the step in which adsorbed CH3C(O)N and adsorbed O react to give adsorbed CH2C(O)N and adsorbed OH on Cu(111) was studied in optB88-vdW//rev-vdW-DF2 (remark: not checked against measurements), where its energy of reaction with all species adsorbed separately equals 0.79 eV. Within HSE06-D3(BJ)//r2SCAN+rVV10, the reaction [C6H4N3]* + MoCl5 → Cl* + [C6H4N3]MoCl4 at a full inhibitor layer of benzotriazole (bound by benzotriazole + OH* → C6H4N3* + H2O; 2.1 per nm²) on amorphous SiO2 with 4.1 OH/nm² (1.45 nm² cell) (remark: not checked against measurements; one patch of a glass that a learned potential made; the slab has a lower form) is found to have an E(separated products) − E(separated reactants) of 0.69 eV.